Simulation summary

Formula  Symmetry  Case  lab value  Functional  Remark  Result
Ag8GaIn2  C2/m, no. 12  -  -  r²SCAN  -  E_form -0.01 eV per atom
ordered Sn0.75Ge0.25O2  Immm, no. 71  -  -  r²SCAN  -  average volume per atom 11.4 Å^3/atom
Ge2HoInO7  C2, no. 5  -  -  HSE06  4f moments left out  magnetization M 0.00 μB/atom
Al4Ca12Fe3InO48Si4Zr8  C2, no. 5  -  -  r2SCAN+U  the magnetic order is undecided  maximum on-site magnetic moment 3.79 μ_B; spontaneous magnetization 0.06 T; energy gain of the FM state over the most stable alternative spin configuration -6 meV per magnetic atom
BaCu2S2  Pnma  -  -  r2SCAN+rVV10  -  calculated density 5.76 g/cm3; E_compound − E_competing phases -9 meV/atom; cohesive energy of the solid 4.46 eV per atom
B6Co21Mn2(100) surface  Fm-3m, no. 225  -  -  r²SCAN  -  work function Φ 4.26 eV
As16Hg7Zr  C2, no. 5  -  -  r2SCAN+rVV10  -  average volume per atom 23.9 Å^3/atom
As3MgRh6Si(10-11) surface  P-6m2, no. 187  -  -  r²SCAN  -  surface energy per unit area 1.49 J/m^2
GeMg7O64Zn56  Cm, no. 8  -  -  r²SCAN  -  E_form -1.76 eV per atom
GaHf4N2  Cmcm, no. 63  -  -  GGA-PBEsol  -  average volume per atom 14.7 Å^3/atom
CsCl-type AuLi  -  -  -  r²SCAN  -  magnetization M 0.00 μB/atom
zinc-blende AsGa  -  -  band gap = 1.4 eV (zincblende), band gap = 1.43 eV (sphalerite, at Γ)  HSE06  -  calculated minimum direct energy gap 1.34 eV; calculated E_g (with SOC) 1.22 eV
Al2SiTe  I-42d, no. 122  Br at an interstitial site  -  r2SCAN, against HSE06's band edges  -  donor level below the CBM 0.33 eV; acceptor energy level E_A measured from the top of the valence band 1.27 eV; ionisation energy of the defect's deepest level with respect to the closer band edge 0.33 eV
ScZrC2  R-3m  (10-14) surface  -  r²SCAN  -  surface energy per unit area 1.59 J/m^2
CdMg2O6W  R3, no. 146  -  -  r²SCAN  -  average volume per atom 11.3 Å^3/atom
GePbS2  Pmn2_1, no. 31  -  -  HSE06  -  calculated energy gap 1.37 eV
Mg3O8V2  Cmce, no. 64  -  -  r2SCAN+rVV10  -  average volume per atom 10.9 Å^3/atom
famatinite Cu3SbS4  I-42m  -  density = 4.687 g/cm³ (famatinite, 299 K, X-ray density)  r2SCAN+rVV10  -  calculated density 4.79 g/cm3; E_compound − E_competing phases 18 meV/atom; cohesive energy of the solid 3.73 eV per atom
BaCaGa4O8(110) surface  Imm2, no. 44  -  -  r²SCAN  -  surface energy per unit area 1.43 J/m^2
Ga3Re  P4_2/mnm, no. 136  -  -  r2SCAN+rVV10  -  E_form -0.08 eV per atom
NiPdSi2  P2_1/m, no. 11  dilute Hg solute  -  GGA-PBEsol  -  solution energy of Hg on the Si site 1.29 eV; solution energy of Hg on the Si site at saturation 1.29 eV; Hg_Si defect relaxation volume ΔV_rel 7.4 Å³
CsLuSe3Zn(150) surface  Cmcm, no. 63  -  -  r2SCAN+rVV10  -  surface energy per unit area 0.44 J/m^2
SbSe3Y  P2_1/m, no. 11  -  -  G0W0 from r2SCAN (with r2SCAN's spin-orbit coupling added)  -  minimum vertical band gap from one-shot GW with spin-orbit coupling 1.98 eV; calculated G0W0+SOC direct–fundamental gap difference 0.37 eV
ErN4Ta2  Pnma, no. 62  -  -  r²SCAN  -  average volume per atom 11.6 Å^3/atom